With hybrid DFT (HSE06), we obtain for the (101) surface of Tl2SeI4 (space group I4/mmm) (17.6 Å film) an electron affinity of 3.66 eV.